Computed values

Q: What does DFT-PBE give for TiCo$_{3}$ (#139)?
A: The density of states within about 0.2 eV of the Fermi energy is 1.243 states/eV per atom, the mean Fermi velocity ⟨v$_{F}$⟩ is 2.179 10⁵ m/s, the DOS spin polarization near E$_{F}$ is -59.22 % and the maximum atom-resolved spin moment is 1.195 Bohr magnetons.

Q: What does WC give for SnSbF (#187)?
A: The density of states within about 0.2 eV of the Fermi energy is 0.484 states/eV per atom and the mean Fermi velocity ⟨v$_{F}$⟩ is 6.898 10⁵ m/s.

Task: estimate the DFT-PBEsol result for V2TaCrC4 (C2/m) (on the lattice of V2TaMoC4).
Answer: density of states within about 0.2 eV of the Fermi energy 0.502 states/eV per atom, DOS spin polarization near E$_{F}$ -1.48 % and maximum atom-resolved spin moment 1.637 Bohr magnetons

Task: estimate the r2SCAN+rVV10 result for AlNb$_{2}$ (#194).
Answer: density of states within about 0.2 eV of the Fermi energy 0.672 states/eV per atom